First-principles data

1. ordered WS₁.₇₅Se₀.₂₅ (Cm): GFN1-xTB (tight binding) (remark: doubtful) effective mass of electrons 0.63 m₀
2. Ta3N5 (Imm2), +3% biaxial strain in the (001) plane: GLLB-SC (remark: doubtful) effective mass of electrons 1.75 m₀